According to r2SCAN, AgInS2 (P3m1, trigonal) has a formation energy per atom of -0.55 eV atom⁻¹.
At the r2SCAN level, CaFLiO4Ta2 (P-6c2, hexagonal) shows a crystal density of 7.68 g/cm3, an energy above the convex hull of competing phases of 110 meV atom⁻¹ and an energy of cohesion of 6.43 eV atom⁻¹.